Simulation summary

Crystal & Symmetry & Case & Theory & Remark & Result \\
\hline
Ga$_3$AlO$_6$ & R$\bar{3}$, rhombohedral & oxygen-site nitrogen (N$_{O}$), site (0.0, 0.3, 0.38), multiplicity 18, Wyckoff letter f & r2SCAN with HSE06 band edges & further charges may be stable & acceptor level (0/1−) above E$_v$ 2.37 eV; acceptor level (0/1−) below E$_c$ 2.90 eV \\
BaCoP$_2$O$_7$ & P$\bar{1}$, triclinic & (100) surface plane, top layer O, then O and BaCoO & r2SCAN+U & - & mean surface energy γ 0.68 J/m2; position of filled surface states above the valence band edge 0.15 eV; offset of the empty surface band minimum below the bulk CBM 0.38 eV; average tensile surface stress (τ$_{11}$ + τ$_{22}$)/2 0.3 N/m \\